Computed values

Crystal, Symmetry, Method, G-modulus [GPa], Tensile modulus [GPa], ν, Volumetric mass density [g cm⁻³], Bulk modulus [GPa], Universal elastic anisotropy index
Sr2Pd6BP, #166, DFT-r2SCAN, 30.0, 82.7, 0.38, 7.91, 111, 1.0
HfNiCuIn, #164, DFT-r2SCAN, 63.3, 165, 0.31, 10.7, 142, 0.29
Ba2Pd6InP, R-3m, DFT-r2SCAN, 22.0, 60.6, 0.38, 7.87, 82.1, 0.87
Ti2Ni2IrCuAl2, #115, DFT-r2SCAN, 51.0, 140, 0.37, 8.20, 185, 6.7
MgGa2, #55, DFT-r2SCAN, 18.7, 50.8, 0.36, 4.91, 61.2, 5.7
Pd3Pt4In2, #12, DFT-r2SCAN, 54.1, 149, 0.37, 15.3, 197, 0.73
ScZr2InC, #123, DFT-r2SCAN, 90.9, 220, 0.21, 6.22, 127, 0.12
NiAuSn4, P4/mmm, DFT-r2SCAN, 14.9, 42.3, 0.41, 8.88, 81.4, 2.5
Y4SnBiSe2, P2/m, r2SCAN+rVV10, 41.7, 104, 0.24, 6.42, 67.5, 0.95
La5Sn2As, #140, DFT-r2SCAN, 20.6, 53.5, 0.30, 6.65, 43.5, 0.56
NaAlSi, #129, DFT-r2SCAN, 27.9, 69.2, 0.24, 2.10, 43.3, 0.22
Ba2SrCr2O8, #1, r2SCAN+U, 32.6, 86.0, 0.32, 5.03, 78.8, 0.82
K2BiMoO4(PO4), #73, DFT-r2SCAN, 19.3, 51.8, 0.34, 4.15, 52.3, 2.6
LuNi2 Laves phase, -, DFT-r2SCAN, 58.7, 155, 0.32, 11.3, 144, 0.35
LaRu2GeAs, I4mm, DFT-r2SCAN, 75.2, 188, 0.25, 8.66, 123, 0.30
YAg4Zn2, #139, DFT-r2SCAN, 21.9, 61.1, 0.39, 8.55, 95.4, 2.0
Ca4YSe5, #87, r2SCAN+rVV10, 40.5, 99.2, 0.23, 4.26, 60.2, 0.68
Ca3RhGa3Ge2, #189, DFT-r2SCAN, 41.0, 103, 0.26, 5.32, 69.5, 0.54
C16H11NO2, #2, r2SCAN+rVV10, 7.7, 20.3, 0.32, 1.48, 12.5, 19
Nb2W, #139, DFT-r2SCAN, 43.6, 122, 0.40, 11.9, 211, 1.3
AuGeTe, #31, r2SCAN+rVV10, 14.9, 39.6, 0.33, 8.60, 32.1, 1.6
Cu2MgSbS4, #121, DFT-r2SCAN, 8.1, 23.4, 0.44, 3.91, 66.0, 4.0
Ir3PtAl4, P4/mmm, DFT-r2SCAN, 105, 275, 0.31, 13.3, 234, 0.76
Sc4Ru5Al, #123, DFT-r2SCAN, 65.7, 173, 0.32, 7.53, 159, 0.22